Simulation summary

ωB97M-V//ωB97X-D3(BJ) gives the gas-phase dissociation InMe2(dmp)⁺ → InMe2⁺ + dmp (dmp: 3-dimethylaminopropyl) (remark: not checked against measurements) a dissociation energy (T = 0 K) of 2.06 eV.
ωB97X-D3(BJ) predicts that gaseous BiH2⁺ (singlet, cation of: bismuth dihydride) has a Bi partial atomic charge (Hirshfeld) of 0.98 e and a Hirshfeld atomic charge of each H of 0.01 e.